First-principles data

| Crystal | System | Theory | Remark | Highest optical phonon frequency at Γ [cm^-1] |
|---|---|---|---|---|
| aluminum bromide (AlBr3) | atomically thin sheet, fixed IrBr3 cell | PET-OMat-S (machine-learned potential) | without LO-TO splitting | 387 |